DFT results

- otherwise hydrogen-terminated Si(110) surface, band of the scissor of SiH2 bonded to Cl and Si (one mode per cell) at the reacting site after the step SiH2Cl2(g) → SiH2Cl* + Cl* (at two bonded surface atoms (bare Si and bare Si)), lateral cell size 1.3 nm²: rev-vdW-DF2 (remark: the product may have lower forms) harmonic frequency 884 cm^-1